Simulation summary

| formula | space group | case | functional | result |
|---|---|---|---|---|
| MnP-type PtSi | - | point defect Pb$_{Si}$, 25% Pb | GAM | electronic DOS in a window of about ±0.4 eV centered on the Fermi energy 0.300 states/eV per atom |
| Sn1 Zr2 | I4/mcm, #140 | - | HSE03 | electronic DOS in a window of about ±0.4 eV centered on the Fermi energy 0.430 states/eV per atom |
| L12-ordered CrPt$_{3}$ | - | point defect Cu$_{Pt}$, 1 in 24 | HSE06 | electronic DOS in a window of about ±0.4 eV centered on the Fermi energy 0.598 states/eV per atom; spin polarization around the Fermi energy 16.99 %; total spin magnetic moment of the cell 26.14 Bohr magnetons; maximum local spin moment 3.475 Bohr magnetons |
| N1 Ti2 Zn1 | P6$_{3}$/mmc, #194 | - | HSEsol | electronic DOS in a window of about ±0.4 eV centered on the Fermi energy 0.341 states/eV per atom |